Simulation summary

We ran DFT-HSE06 on N on the O site neighboring Zn on the In site in bixbyite diindium trioxide (space group No. 206) (charge -1, spin 1/2, on the In site with 6 O at a mean 2.19 Å, about C1 symmetry, nucleus: In with 1 N at 2.16 Å and 5 O at 2.18 to 2.24 Å, 2.16 Å from the atom with the most spin) (remark: the sign means little, as η is near 1) and found that its indium-115 quadrupole coupling constant eQV_zz/h is -181 MHz and its η is 0.97.